Simulation summary

an As dangling bond (backed by one Al, one Ga and one In) near the interface of Al2O3 on As-terminated In0.5Ga0.5As(001), 1.1 Å into the In0.5Ga0.5As from interface 1, the upper As-terminated (001) face of In0.5Ga0.5As against Al2O3, total charge 0, reaction: As-H + H2O → As-OH + H2
functional: RPBE + transition-state theory with a kT/h prefactor
remark: one path at one site in one model; an end point may not be fully relaxed; may include a change elsewhere in the stack; more than one step, with one saddle converged; not checked against measurements
log10(k_forward [s⁻¹]), ZPE included, at 125 °C: -5.4
log10(k_forward [s⁻¹]), ZPE included, at 400 °C: 2.3

HfCp(NMe2)3 adsorbed on α-cristobalite SiO2(101) with 4.9 F per nm², molecular adsorption, coverage 0.61 nm⁻²
functional: HSE06-D3//r²SCAN+rVV10
remark: not checked against measurements
E_slab+ads − E_slab − E_ads,free: -0.68 eV

RuAl(110) with 4.0 F per nm² on its terrace, etch step *RuF + *F → RuF2(g) (the Ru is an adatom, and takes F from the terrace), 1.00 nm² cell
functional: transition-state theory on r²SCAN+rVV10
remark: not checked against measurements; r2SCAN+rVV10's magnetism here may be an artefact; the products lie above the transition state
lg(k/s⁻¹) for passage over the barrier at 25 °C: -5.8
lg(k/s⁻¹) for passage over the barrier at 250 °C: 2.3
lg(k/s⁻¹) for passage over the barrier at 600 °C: 6.7

hydroxylated hexagonal La2O3(0001) surface at a coverage of 10.0 OH nm⁻², surface O atom (bonded to H and 3 La; donating an H bond to O; 0.1 Å below the adsorbate-free surface's top heavy atom) beside the adsorbed product of the step O-H* + O-Hf(C5H5)(NMe2)2* → (O)2Hf(C5H5)(NMe2)* + HNMe2 (earlier: HfCp(NMe2)3 binds at O-H and loses NMe2 as HNMe2), adsorption density 0.83 nm⁻²
functional: r²SCAN on r²SCAN+rVV10 geometries
remark: one of several forms of this termination; the surface is metastable, as it has a lower form; the product may have lower forms
ground-state QTAIM charge of O: -1.35 e

gaseous RhH(Me-amd)(CH3)(CO)2, Me-amd: N,N'-dimethylacetamidinate
functional: ωB97X-D3(BJ)
net dipole moment: 2.49 D

amorphous In-Ga-O with In:Ga = 2:1, H atom (neighbours Ga at 1.73 Å (which has 3 O), In at 2.06 Å (5 O), In at 2.34 Å (5 O); nearest O at 2.60 and 2.76 Å) at an O vacancy holding one H (charge +1; as H on metal; the missing O was bonded to 2 In and 1 Ga; nearest metals Ga at 1.9 Å, In at 2.1 Å, In at 2.2 Å, In at 3.4 Å and In at 3.6 Å)
functional: LAK on r²SCAN geometries
remark: such values missed their lab check, which had only other elements; a learned potential made the glass
C_Q(²H): 0.049 MHz
asymmetry parameter η of the electric field gradient tensor: 0.54

wurtzite ZnS with Cd on 8.33% of the cation sites, stress-free, one quasi-random Zn44Cd4S48 cell
functional: HSE06 on r²SCAN+rVV10 geometries
remark: this method missed its lab check
calculated bandgap (counting any defect levels): 3.33 eV

4H-silicon carbide, P–Mg defect pair (PSi–MgSi), 4H polytype, charge 0, spin 1/2, on the quasi-cubic site of Si and the quasi-cubic site of Si, about C1 symmetry, nucleus: C with 4 Si at 1.88 to 1.90 Å, 2.88 Å from the atom with the most spin
functional: HSE06
A_iso(¹³C): 16.6 MHz
¹³C anisotropic hyperfine parameter b (A∥ = a + 2b): 6.18 MHz
spin-up minus spin-down electron count in the atom's Voronoi cell: 0.056 electrons
l = 0 projected spin population in the atom's PAW sphere: 0.003 electrons
net p-electron spin within the atom's projector augmented-wave sphere: 0.033 electrons

hydroxylated m-HfO2(-111) (2.3 terminal OH and 2.3 μ-OH per nm²), band of the rock of CH2 bonded to C and Ga (3 modes per cell) at the reacting site after the step O-H* + GaEt3 → O-GaEt2* + C2H6, 1.3 nm² per periodic cell
functional: GGA-PBEsol
remark: such values missed their lab check in r2SCAN+rVV10; the product may have lower forms
ω_harm (intensity-weighted mean): 626 cm-1

dissociation of adsorbed Si3H8 into adsorbed SiH3SiHSiH3 and H on the Si-terminated C54-TiSi2(111) surface precovered with 3.7 N(CH3)2/nm², slab cell with a surface area of 1.36 nm²
functional: harmonic transition-state theory on RPBE//rev-vdW-DF2
remark: an adsorbed state may be short-lived; it may split as it lands; the layer rearranges into a higher form than its reference, and a lower one may exist; the reactant is unbound in this method, so this means little
200 °C forward rate constant, log10(k/s⁻¹): -5.2
300 °C forward rate constant, log10(k/s⁻¹): -2.5
400 °C forward rate constant, log10(k/s⁻¹): -0.5

amorphous Ga-Zn-O with Ga:Zn = 2:1, H atom (neighbours Ga at 1.72 Å (which has 3 O), Ga at 1.74 Å (4 O); nearest O at 2.69 and 2.82 Å) at an O vacancy holding one H (charge 0; as H on metal; the missing O was bonded to 2 Ga and 1 Zn; nearest metals Ga at 1.8 Å, Ga at 1.9 Å, Zn at 3.3 Å, Ga at 3.3 Å and Ga at 3.3 Å)
functional: HSE06 on r²SCAN geometries
remark: not checked against measurements; a learned potential made the glass; the structure isn't a minimum in HSE06; it may ionize in a larger cell; this form is never the stable one in HSE06
Fermi contact term of the ¹H hyperfine interaction: 7.3 MHz
smallest-magnitude principal value of the ¹H hyperfine tensor: 5.1 MHz
¹H A-tensor principal value (middle by absolute value): 5.3 MHz
¹H HFCC (largest-magnitude principal component): 11.3 MHz

amorphous Y2O3, reaction Y-O + HBr → Y-Br + H-O of one molecule with one Y-O bond, lowest found in a search over such bonds
functional: PBE0-D3(BJ) on r²SCAN+rVV10 geometries
remark: the same calculation in r2SCAN+rVV10 missed its lab check on reaction energies; a learned potential made the glass; the search is unsure in glasses with a metal; the attacked bond doesn't fully break; includes a lasting rearrangement of the glass
energy of the product minus that of the free molecule plus the empty glass: -2.07 eV

BCl3 adsorbate on a bare β-Si3N4(10-10) slab, molecular adsorption, coverage 0.76 nm⁻²
functional: rev-vdW-DF2//r²SCAN+rVV10
remark: not checked against measurements; at best metastable, as a reacted form is lower in r2SCAN+rVV10; a bond of the surface opens
E_slab+ads − E_slab − E_ads,free: -1.07 eV

amorphous In-Zn-O with In:Zn = 1:5, Zn atom (neighbours O at 1.90, 1.90 and 1.91 Å; nearest metal Zn at 2.74 Å; 2.08 Å from the defect) at an O vacancy (charge +2; the missing O was bonded to 4 Zn; nearest metals Zn at 2.0 Å, Zn at 2.1 Å, Zn at 2.3 Å, Zn at 2.5 Å and Zn at 3.3 Å)
functional: r²SCAN
remark: not checked against measurements; a learned potential made the glass; includes a lasting rearrangement of the glass; without the cell's charged background, about 0.2 eV higher per unit of positive charge; with the core hole its sign may differ
initial-state contribution to the Zn 1s binding energy shift from the average over Zn atoms in the defect-free film: 1.12 eV
initial-state Zn 1s core-level shift (CLS) from the same atom's binding energy in the pristine structure: 1.16 eV

polar Pca2₁ phase of Hf0.5Zr0.5O2 with 6.25 cat.% Al and H on 3.12% of anion sites, 0 GPa, Hf15Zr15Al2O62H2 quasirandom supercell, single configuration
functional: HSE06
remark: not checked against measurements
a lattice parameter: 5.261 angstrom
unit-cell edge b: 5.018 angstrom
c-axis length: 5.045 angstrom

HfSSe stacked AbC AcB on a ZrS2 layer, its S side down and Se side up (S-Hf-Se), site letters run upward, cations lowercase and anions uppercase, layers constrained to equal in-plane lattice constants
functional: rev-vdW-DF2
remark: not checked against measurements
electrostatic potential difference (vacuum above minus vacuum below): 47.9 mV
rigid-layer shear mode frequency: 14.8 cm-1
rigid-layer breathing mode frequency: 34.8 cm-1